Calculated properties

When Hf1 O6 Pb1 Sr2 in P4/m, #83 is calculated with PBE, the density is 7.479 g/cm^3, the average nearest-neighbor distance ⟨d$_{NN}$⟩ is 2.204 angstrom, the lattice parameter a is 5.851 angstrom, the unit cell dimension c is 4.260 angstrom and the ⟨d$_{NN}$⟩ (Pb site, 6-fold coordination) is 2.168 angstrom.
We ran PBE on VSe in P63/mmc (remark: not the ground state) and found that its density is 6.067 g/cm^3, its average nearest-neighbor distance ⟨d$_{NN}$⟩ is 2.612 angstrom, its lattice parameter a is 3.757 angstrom, its unit cell dimension c is 5.817 angstrom and its ⟨d$_{NN}$⟩ (Se site, 6-fold coordination) is 2.612 angstrom. In experiments on VSe (P63/mmc), a = 3.66, c = 5.95 Å (NiAs type).
When Ag3 Au2 Na3 Se4 in Cm, #8 is calculated with PBE, the density is 5.652 g/cm^3, the average nearest-neighbor distance ⟨d$_{NN}$⟩ is 2.627 angstrom, the lattice parameter a is 16.04 angstrom, the lattice constant b is 4.680 angstrom, the unit cell dimension c is 8.688 angstrom and the β (conventional cell) is 96.82 °.
When Sb4 Sn3 in P6$_{3}$/m, #176 (at a pressure of 3 GPa) is calculated with PBEsol, the density is 7.907 g/cm^3, the average nearest-neighbor distance ⟨d$_{NN}$⟩ is 3.158 angstrom, the shortest bond length from Sn to its first coordination sphere is 3.147 angstrom, the longest Sn bond length in the first coordination shell is 3.267 angstrom and the volume change is -9.780 %.
When Ru1 Ti1 in P4/nmm, #129 is calculated with PBEsol, the density is 8.512 g/cm^3, the average nearest-neighbor distance ⟨d$_{NN}$⟩ is 2.519 angstrom, the lattice parameter a is 3.091 angstrom, the unit cell dimension c is 6.082 angstrom and the ⟨d$_{NN}$⟩ (Ru site, 9-fold coordination) is 2.719 angstrom.
When F6 P1 Rb1 in R$\bar{3}$, #148 is calculated with r²SCAN, the density is 3.374 g/cm^3, the average nearest-neighbor distance ⟨d$_{NN}$⟩ is 1.786 angstrom, the unit cell dimension c is 7.364 angstrom and the ⟨d$_{NN}$⟩ (P site, 6-fold coordination) is 1.618 angstrom.
We ran PBEsol on Li4PCl in R-3m and found that its density is 1.466 g/cm^3, its average nearest-neighbor distance ⟨d$_{NN}$⟩ is 2.433 angstrom, its lattice parameter a is 4.183 angstrom, its unit cell dimension c is 21.13 angstrom and its ⟨d$_{NN}$⟩ (P site, 8-fold coordination) is 2.421 angstrom.
When PbSnSb2 in R3m is calculated with PBE+D3(BJ), the density is 5.906 g/cm^3, the average nearest-neighbor distance ⟨d$_{NN}$⟩ is 2.863 angstrom, the lattice parameter a is 4.437 angstrom, the unit cell dimension c is 28.17 angstrom and the Sb-site bond distance averaged over the first neighbor shell is 2.904 angstrom.
When MnCoP in P-62m is calculated with PBE, the density is 7.101 g/cm^3, the average nearest-neighbor distance ⟨d$_{NN}$⟩ is 2.275 angstrom, the lattice parameter a is 5.843 angstrom, the unit cell dimension c is 3.437 angstrom and the ⟨d$_{NN}$⟩ (Co site, 4-fold coordination) is 2.243 angstrom.
We ran r²SCAN on rutile-type ZrO$_{2}$ in P4$_{2}$/mnm, #136 and found that its density is 5.293 g/cm^3, its average nearest-neighbor distance ⟨d$_{NN}$⟩ is 2.106 angstrom, its lattice parameter a is 4.870 angstrom, its unit cell dimension c is 3.260 angstrom and its ⟨d$_{NN}$⟩ (Zr site, 6-fold coordination) is 2.108 angstrom. As measured, ZrO2 (baddeleyite, P21/c) has a density of 5.69 g/cm³ (specific gravity of pigment).
We ran PBEsol on La1 O4 Ta1 in Pmn2$_{1}$, #31 and found that its density is 4.423 g/cm^3, its average nearest-neighbor distance ⟨d$_{NN}$⟩ is 1.961 angstrom, its lattice parameter a is 4.022 angstrom, its lattice constant b is 6.785 angstrom, its unit cell dimension c is 10.56 angstrom and its ⟨d$_{NN}$⟩ (La site, 5-fold coordination) is 2.329 angstrom.
When Bi2 Ca1 O6 Sn1 in R$\bar{3}$, #148 is calculated with PBE, the density is 7.151 g/cm^3, the average nearest-neighbor distance ⟨d$_{NN}$⟩ is 2.182 angstrom, the lattice parameter a is 6.098 angstrom, the unit cell dimension c is 14.55 angstrom and the ⟨d$_{NN}$⟩ (Bi site, 3-fold coordination) is 2.336 angstrom.